Simulation summary

1. corundum-type dititanium trioxide (space group R-3c), chromium substitutional on titanium, 25% Cr substitution: r2SCAN meta-GGA (remark: doubtful: the cells may be in different spin or electronic states, so their differences needn't come from the stated change) density of states N(E) averaged over approximately EF ± 0.4 eV 0.482 states/eV per atom
2. α-tungstic oxide (space group P4/nmm), iron substitutional on tungsten, 12.5% Fe substitution: DD-RSH-CAM (remark: doubtful: the moment doesn't fit the electron count, so bands are partly filled on this k-mesh) calculated widest band gap in the vicinity of the Fermi level 1.192 eV, calculated energy separation between the highest filled and lowest empty states 0.000 eV, net magnetic moment of the simulation cell (spin only) 3.5 μ_B, largest local magnetic moment (spin contribution) 1.636 μ_B; vs experimental value: undoped WO3 (P21/c): band gap = 2.75 eV